Simulation summary

optB86b-vdW gives the (001) surface plane of YZr2N3 (I4/mmm, #139) (13.9 Å thick layer) (remark: doubtful) a WF of 2.57 eV. MS0 predicts that the (110) surface plane of Sc2GaTe (Cmcm, #63) (8.0 Å thick layer) has a WF of 3.08 eV.